Computed values

Calculations on the (010) surface of AgCu5 (Amm2) (5.3 Å film) with r²SCAN yield a specific surface energy of 1.52 J/m^2.
Calculations on the (100) Ba2CaB2S6 surface (C2/m, #12) (14.9 Å thick film) with MS-PBEl (remark: doubtful: it includes the strain energy of another functional's geometry) yield a specific surface energy of 0.39 J/m^2.
With HSE, we obtain for the (001) CoRuP2 surface (P2_1/m, #11) (11.5 Å thick film) (remark: doubtful: it includes the strain energy of another functional's geometry) a specific surface energy of 1.84 J/m^2.
With SOGGA, we obtain for the (110) Ni3Te2Se4 surface (C2/m, #12) (7.2 Å thick film) (remark: doubtful: it includes the strain energy of another functional's geometry) a specific surface energy of 0.87 J/m^2.